## amorphous InGaZnO4 (cooled at 270 K/ps), O atom (bonded to 1 In, 1 Ga and 2 Zn at 1.89 to 2.31 Å), defect-free, quenched sample 7
r2SCAN with semicore states results
remark: such values missed their lab check; a learned potential made the glass
quadrupole coupling C_Q of ¹⁷O: -1.60 MHz